First-principles data

* CoCuSn4 (R-3m, rhombohedral): DFT-r2SCAN density of states within about 0.2 eV of the Fermi level 0.386 states/eV per atom
* Pd3AuBi2Sb6 (R-3), (0001) surface, 7.4 Å film: DFT-PBEsol (remark: doubtful) density of states within about 0.2 eV of the Fermi level 0.318 states/eV per atom
* Ru2Ni (Cmcm): rVV10 density of states within about 0.2 eV of the Fermi level 1.140 states/eV per atom
* Mg2B (C2/m, monoclinic): r2SCAN+rVV10 density of states within about 0.2 eV of the Fermi level 0.292 states/eV per atom
* TiSi (Cmmm), (010) surface, 12.4 Å film: DFT-PBEsol density of states within about 0.2 eV of the Fermi level 0.701 states/eV per atom
* Nb5Cr (010) surface (Cmmm, orthorhombic), 20.0 Å thin film: r2SCAN+rVV10 density of states within about 0.2 eV of the Fermi level 1.173 states/eV per atom
* SnBiSe3 (P21/m, monoclinic): MS1 density of states within about 0.2 eV of the Fermi level 0.377 states/eV per atom
* Ti4FeNi (P4/mmm), (110) surface, 8.4 Å film: DFT-r2SCAN density of states within about 0.2 eV of the Fermi level 1.073 states/eV per atom